Simulation summary

v2-sregTM predicts that Ta3WMo2 [Cmmm] has a computed band gap of 0.00 eV. HISS predicts that a sheet of YHBrI [P63mc] (1 layer) has a computed band gap of 4.79 eV. HSEsol gives the (100) face of Co2Pt [C2/m] (3.9 Å film) a computed band gap of 0.00 eV. DFT-HSE06 gives the (110) surface of Ag2GeS2Se [Cmc21] (18.0 Å film) a computed band gap of 1.84 eV. PBE0 gives Mg2Zn4Se4TeS [Cm] a computed band gap of 3.21 eV. DFT-HSE06 gives Cr2SbTe6 [P-31m] (remark: not the ground state) a computed band gap of 0.00 eV. DFT-HSE06 predicts that the (101) surface of Ir2PdGa3 [P4/mmm] (5.6 Å film) has a computed band gap of 0.00 eV. HISS+SOC gives the (100) face of InAl4Sb5 [I-4] (19.7 Å film) a computed band gap of 0.96 eV. AM05 predicts that the (110) face of Sr3CaS4 [P4/mmm] (11.8 Å film) has a computed band gap of 2.53 eV. DFT-r2SCAN predicts that CdPtSi [Pnma] has a computed band gap of 0.00 eV. HSEsol gives the (110) face of Ba2MgBi2 [Cmc2_1] (19.2 Å film) a computed band gap of 0.93 eV. DFT-HSE06 gives RbCrSe2 [R3m] a computed band gap of 1.64 eV. DFT-HSE06 predicts that Hg3Zn3SeS3Te2 [Cm] has a computed band gap of 0.91 eV. DFT-HSE06 gives the (110) surface of Ir5InAl4 [P4/mmm] (8.4 Å film) a computed band gap of 0.00 eV. vdW-DF3-opt1 gives the (100) surface of Ta2WB2 [P4/mbm] (12.1 Å film) a computed band gap of 0.00 eV. HISS gives the (010) face of Cs2SrZn2S4 [C2/m] (4.1 Å film) a computed band gap of 3.02 eV. DFT-HSE06 predicts that the (010) face of WMo2Ge6 [Immm] (4.1 Å film) has a computed band gap of 0.00 eV. HSE03 gives a (110) film of K2NaZnF6 (about 9 Å thick) a computed band gap of 0.00 eV. rev-vdW-DF2 gives a slab model of the (100) surface of Mg4PdAl (about 10 Å thick, with Cd for the outermost Mg) a computed band gap of 0.00 eV. HISS gives the (100) face of Ba2Fe2OSe2F2 [I4/mmm] (8.2 Å film) a computed band gap of 0.00 eV. DFT-HSE06 gives the (11-20) face of BaNiCu2 [R-3m] (8.3 Å film) a computed band gap of 0.00 eV. DFT-HSE06 gives YRh3P [I4mm] a computed band gap of 0.00 eV. DFT-PBEsol predicts that the (100) surface of LaPd7As2 [I4/mmm] (8.3 Å film) has a computed band gap of 0.00 eV. HSEsol predicts that the (11-20) face of Sr2CuO2Br [R-3m] (4.0 Å film) has a computed band gap of 2.96 eV. mBEEF gives the (010) face of Cd2HgS2Se [Imm2] (8.4 Å film) a computed band gap of 1.40 eV. HSEsol predicts that the (10-10) face of Bi2SbTe [R-3m] (8.0 Å film) has a computed band gap of 0.00 eV. DFT-HSE06 gives the (001) face of KTiPSe5 [C2/m] (13.1 Å film) a computed band gap of 1.86 eV. DFT-HSE06 gives the (010) surface of NiAuZn3 [P21/m] (7.3 Å film) a computed band gap of 0.00 eV. SCAN+rVV10 gives a slab model of the (11-20) surface of CaCu2Al (about 10 Å thick, with Si for the outermost Al) a computed band gap of 0.00 eV. HSE12 predicts that In4AlN5 [I-4m2] has a computed band gap of 1.40 eV. DFT-PBEsol predicts that NaLuSe2 [R-3m] has a computed band gap of 1.71 eV. DFT-PBEsol predicts that RuRh8 [I4/mmm] has a computed band gap of 0.00 eV.